Simulation summary

Compound & Symmetry & System & Theory & Remark & Result \\
\hline
cubic antiperovskite Li$_{3}$OCl & - & - & GW (G0W0 from PBE) & - & calculated E$_{g}$^dir 7.198 eV \\
MoWSb2 & P-3m1 & - & DFT-PBE & - & ΔH$_{f}$ 0.5 eV/atom \\
HfMoCN & R3m, no. 160 & - & DFT (r2SCAN) & - & ρ$_{calc}$ 11.24 g/cc; ⟨d$_{NN}$⟩ 2.193 Å; cell parameter a 3.151 Å; c 15.48 Å; average nearest-neighbor distance at the 6-coordinate Mo site 2.230 Å \\
TaNbFe$_{4}$In$_{2}$ & R-3m, no. 166 & -1.2% biaxial strain in the (0001) plane & TPSS & doubtful & density of states within about 0.2 eV of the Fermi energy 0.119 states/eV per atom \\